A tellurium atom occupying an oxygen lattice site in monoclinic ZrO₂ [No. 14] (3-fold Zr-coordinated O site, mean distance 2.09 Å, total magnetic moment 0 μB for q = +8 and 1 μB for q = +7) was studied in HSE06 hybrid DFT (remark: it has rearranged away from the named sites; one charge is never the lowest (negative U); an unsure charge correction; one vibration describes it poorly; the host also self-traps holes; such barriers missed their lab check, and real ones can be far lower), where its classical hole-capture energy barrier from the crossing of the configuration-coordinate curves, initial charge +7 equals 0.04 eV and its Marcus activation energy for hole capture by the defect in charge state +7 equals 0.01 eV. Within PBEsol + Boltzmann transport with a constant relaxation time, InTaS2 [P-6m2] (r2SCAN structure) (remark: the same calculation in r2SCAN missed its lab check on Hall coefficients for a constant mean free path; a component's sign depends on the scattering that is assumed; so anisotropic that a polycrystal's value can lie far from the mean) is found to have a normal Hall coefficient at 295 K (low field along a, negative for n-type conduction) of 3.82 ×10⁻¹⁰ m³/C, a 295 K low-field ordinary Hall coefficient (B along c, electrons negative, holes positive) of 0.003 ×10⁻¹⁰ m³/C and an ordinary R_H at 295 K (low-field limit, directional average, negative if electron-like) of 2.55 ×10⁻¹⁰ m³/C. Within r2SCAN+rVV10//rev-vdW-DF2, the reaction cyclo[CCCH2CH2CH(O)CHCH2CH2]* + O* → cyclo[CCCH2CH2CCH(O)CH2CH2]* + OH* on Ir(211) (remark: not checked against measurements) is found to have a ΔE_r (each adsorbed species calculated separately) of 0.16 eV. SiHBr3 adsorbed on Si-terminated TaSi2(10-12) was studied in rev-vdW-DF2 (remark: this method missed its lab check on binding energies), where its G_ads (harmonic), 10 Pa, 200 °C equals 0.79 eV, its G_ads (harmonic), 10 Pa, 300 °C equals 1.05 eV and its G_ads (harmonic), 10 Pa, 400 °C equals 1.30 eV.